Si(100)-(2×1) with one NH<sub>2</sub> and one H on each dimer (NH<sub>2</sub> all on the same side of the row) and adsorbed HCl (adsorbed as the whole molecule, 0.85 per square nanometre) was studied in r2SCAN+rVV10 (remark: at best metastable, as a reacted form is lower in r2SCAN+rVV10), where its minimum nonbonded H(ads)···H(surf) distance equals 1.71 Å and its maximum adsorption-induced Cl–H bond length change equals 0.018 Å.